DFT results

tetragonal ZrPtAg [I4mm, #107] / DFT (r2SCAN) / DOS(EF): 0.36 per eV per atom